Computed values

Compound & Method & Remark & Thermochemical threshold E$_{th}$(0 K) [eV] \\
\hline
gas-phase dissociative electron attachment e⁻ + Mo(EtCp)2H → Mo(EtCp)H + EtCp⁻ & r2SCAN-D4//ωB97X-D3(BJ) & not checked against measurements; a ground state's spin is unsure & 3.23 \\
gas-phase ion-pair formation e⁻ + FeCpEt(CO) → FeCp(CO)⁺ + C2H5⁻ + e⁻ & B2GP-PLYP-D3(BJ)//ωB97X-D3(BJ) & not checked against measurements; a ground state's spin is unsure & 9.77 \\